{"formula": "Mg2Co3CuO8", "sg": "R3m, #160", "xc": "r2SCAN0", "calculated highest occupied to lowest unoccupied eigenvalue gap [eV]": 2.273, "maximum atom-resolved spin moment [μ_B]": 0.912}
{"formula": "InSn2", "sg": "I4/mmm, #139", "xc": "TM", "remark": "doubtful", "average Fermi velocity [10⁵ m/s]": 11.05}
{"formula": "ThSb", "case": "(110) film, about 11 Å thick, with La for the outermost Th", "xc": "GGA-PBEsol", "calculated Eg [eV]": 0.00}
{"formula": "Mg2SSe", "sg": "Pmmn", "case": "(010) surface, 16.0 Å film", "xc": "HSE", "electron affinity (EA) [eV]": 2.71}
{"formula": "Ba2SeH2", "sg": "P-3m1", "case": "(10-11) surface, 6.9 Å film", "xc": "HSE", "slab thickness d between the centres of the outermost atoms [angstrom]": 4.461, "shortest nearest-neighbor distance [angstrom]": 2.467}
{"formula": "cadmium(II) oxide", "sg": "I4/m, #87", "case": "neutral cadmium-site vacancy, 24-atom supercell, Cd-rich conditions", "xc": "HSE", "remark": "doubtful: it includes the strain energy of another functional's geometry", "E_form [eV]": 5.40}
{"formula": "Ni7Cu2", "sg": "P-62m, #189", "xc": "SOGGA", "density of states within about 0.4 eV of the Fermi energy [states/eV per atom]": 1.516, "spin polarisation near the Fermi level [%]": -57.91, "maximum atom-resolved spin moment [μ_B]": 0.672}
{"formula": "ordered Mg0.5Hg0.5Se", "sg": "P1, #1", "case": "zinc at the mercury position (site 1 of 2), substituted fraction x = 1/8", "xc": "PET-OMat-S+D3(BJ) (machine-learned potential)", "substitution energy E_sub [eV]": -0.91}
{"formula": "NbPd4", "sg": "I4/m, #87", "xc": "HSE", "remark": "doubtful: it includes the strain energy of another functional's geometry", "ΔHf [eV/atom]": -0.47}
{"formula": "Hf5Te4", "sg": "I4/m, #87", "case": "(1 1 0) face, thickness t = 15.0 Å", "xc": "HSE", "work function [eV]": 3.46}
{"formula": "Cd3Ga2HfO8", "sg": "P1", "case": "Ag substituting for Cd (site 3 of 3), 1 in 6", "xc": "r2SCAN+D3(BJ)", "total spin magnetic moment of the cell [μ_B]": 1, "maximum atom-resolved spin moment [μ_B]": 0.357}
{"formula": "SnI2O6F2", "sg": "P2_1, #4", "case": "neutral iodine-site vacancy (site 2 of 2), 44 atoms per supercell", "xc": "r2SCAN+D3(BJ)", "total spin magnetic moment of the cell [μ_B]": 1, "maximum atom-resolved spin moment [μ_B]": 0.339}
{"formula": "Ta4Cr3", "sg": "P6/mmm", "case": "neutral Ta vacancy (14-fold site), 28-atom cell, Cr-rich", "xc": "SCAN", "remark": "doubtful: it includes the strain energy of another functional's geometry", "E_form [eV]": 3.41}
{"formula": "Co3PtNi2", "case": "(100) film, about 11 Å thick (on the ordered crystal's own axes), with Pd for the outermost Ni", "xc": "BEEF-vdW", "work function [eV]": 4.77}
{"formula": "Ca4Mg", "sg": "P-42_1c, #114", "case": "(0 0 1) face, thickness t = 7.7 Å", "xc": "LDA", "remark": "doubtful: it includes the strain energy of another functional's geometry", "surface energy [J m-2]": 0.62}
{"formula": "ScHfRhZn", "sg": "P4mm", "case": "In substituting for Zn, 1 in 8", "xc": "r2SCAN+SOC", "density of states within about 0.4 eV of the Fermi energy [states/eV per atom]": 0.594}